{"formula": "non-crystalline InGaZnO₄ formed by cooling at 3 kelvin per picosecond", "case": "Zn atom (neighbours O at 1.97, 2.01, 2.04 and 2.09 Å; H at 1.81 Å; nearest metal Ga at 2.97 Å; 1.81 Å from the defect) at interstitial H (charge -1; as H on metal; nearest metals Zn at 1.8 Å, Zn at 2.0 Å, Ga at 2.0 Å, Ga at 2.8 Å and Zn at 3.1 Å)", "xc": "HSE06 ΔSCF on r²SCAN geometries", "remark": "not checked against measurements; a learned potential made the glass; usually not the lowest form at this charge; without the cell's charged background, about 0.2 eV higher per unit of positive charge", "Zn 2p BE shift vs. mean Zn BE of the defect-free film [eV]": -0.60}
{"formula": "zinc(II) oxide (ZnO)", "case": "Ga(Zn) defect, charge +1, atom: Zn with 4 O at 1.95 to 2.03 Å, 3.3 Å from the defect", "xc": "PBEsol ΔSCF on r²SCAN geometries", "remark": "such values missed their lab check, which had only other elements", "EB(Zn 2p) − EB(Zn 2p, perfect crystal) [eV]": 0.51}